Computed values

r2SCAN run on La3IrAu2 in C2/m, no. 12 finished: DOS at the Fermi level (SOC included) = 0.56 per eV per atom
r²SCAN+rVV10 run on Sn2BiTe in I4_1/amd, no. 141 finished: DOS at the Fermi level (SOC included) = 0.42 per eV per atom
r2SCAN run on YTi3Bi4 in Fmmm finished: DOS at the Fermi level (SOC included) = 0.42 per eV per atom
r2SCAN run on Ba2CaPt in Pnna finished: DOS at the Fermi level (SOC included) = 0.46 per eV per atom
r²SCAN+rVV10 run on CuAuSe2 in C2/m finished: DOS at the Fermi level (SOC included) = 0.22 per eV per atom
r2SCAN run on IrPd3Ge4 in Pm, no. 6 finished: DOS at the Fermi level (SOC included) = 0.24 per eV per atom
r²SCAN+rVV10 run on Na4UTe5 in I4/m finished: DOS at the Fermi level (SOC included) = 0.51 per eV per atom
r2SCAN run on Pd6Au5As in Immm, no. 71 finished: DOS at the Fermi level (SOC included) = 0.29 per eV per atom
r²SCAN+rVV10 run on Tl3Cu2Br2Cl5 in I4/mmm finished: DOS at the Fermi level (SOC included) = 0.20 per eV per atom
r2SCAN run on Pd5PtAl6 in Immm, no. 71 finished: DOS at the Fermi level (SOC included) = 0.31 per eV per atom
r²SCAN+rVV10 run on Y4PtTe2Se in P2/m, no. 10 finished: DOS at the Fermi level (SOC included) = 0.49 per eV per atom
r2SCAN run on Ba3Au2Sn4 in C2/m, no. 12 finished: DOS at the Fermi level (SOC included) = 0.51 per eV per atom
r2SCAN run on Ba7IrAu3 in Cm finished: DOS at the Fermi level (SOC included) = 0.56 per eV per atom
r2SCAN run on MgTiAu4 in Cmmm, no. 65 finished: DOS at the Fermi level (SOC included) = 0.34 per eV per atom
r2SCAN run on LaIrIn in P-62m, no. 189 finished: DOS at the Fermi level (SOC included) = 0.77 per eV per atom
r2SCAN run on CaCuAu4Ga2 in R-3m, no. 166 finished: DOS at the Fermi level (SOC included) = 0.33 per eV per atom
r²SCAN+rVV10 run on Y5SnS5 in C2/m, no. 12 finished: DOS at the Fermi level (SOC included) = 0.19 per eV per atom
r2SCAN run on SrMg2Au4 in I4/mmm, no. 139 finished: DOS at the Fermi level (SOC included) = 0.23 per eV per atom
r2SCAN run on WAl in P4/nmm, no. 129 finished: DOS at the Fermi level (SOC included) = 0.44 per eV per atom, cohesive energy with SOC = 5.70 eV/atom
r2SCAN run on AuGeAs2 in I-42d, no. 122 finished: DOS at the Fermi level (SOC included) = 0.41 per eV per atom
r2SCAN run on TiAu8Zn2 in C2/m, no. 12 finished: DOS at the Fermi level (SOC included) = 0.40 per eV per atom
r2SCAN run on V5W2Ir in I4/mmm, no. 139 finished: DOS at the Fermi level (SOC included) = 0.42 per eV per atom, cohesive energy with SOC = 5.88 eV/atom
r2SCAN run on CoPt4Cu in P4/mmm, no. 123 finished: DOS at the Fermi level (SOC included) = 0.81 per eV per atom, cohesive energy with SOC = 4.97 eV/atom
r2SCAN run on CaBiRh2O6 in R3, no. 146 finished: DOS at the Fermi level (SOC included) = 0.46 per eV per atom